HSE06 gives interstitial Ti in zinc-blende GaAs in F-43m (charge +1, spin 3/2, about Td symmetry, nucleus: As with 4 Ga at 2.39 to 2.46 Å, 5.02 Å from the atom with the most spin, mean of 4 alike) (remark: the isotropic part lacks core polarization; in a test radical the isotropic part was over 25% off the all-electron value) an isotropic ⁷⁵As hyperfine coupling a of 9.50 MHz and an axial ⁷⁵As hyperfine coupling b (A∥ = a + 2b) of -0.66 MHz. r2SCAN with HSE06 band edges predicts that Ru in an interstitial position (Ru(i)) in monoclinic tungsten(VI) oxide (WO3) in P21/c, monoclinic (remark: a lower state may be missing; a further charge may be stable) has a highest stable charge of 6 e and a lowest stable charge of 1 e.